Simulation summary

An O atom (neighbours Ga at 1.90 Å (which has 4 O), Zn at 1.96 Å (5 O), In at 2.07 Å (4 O); 2.66 Å from the defect) at an O vacancy (charge 0; the missing O was bonded to 4 In; nearest metals In at 2.0 Å, In at 2.1 Å, In at 2.5 Å, In at 2.5 Å and Ga at 3.5 Å) in low-density a-InGaZnO4 model with ρ = 5.53 g·cm⁻³ (spectral broadening 1 eV, measured ZnO peak used as the energy calibration standard) was studied in r2SCAN with half a core hole (remark: not checked against measurements; a learned potential made the glass), where its O K-edge XAS peak cross-section (1st of 3 peaks) equals 1.16 Mb, its O K-edge XAS intensity at the top of peak 2 of 3 (as a cross section) equals 1.10 Mb and its O K-edge XAS peak height (absolute cross section, 3rd of 3 peaks) equals 0.43 Mb.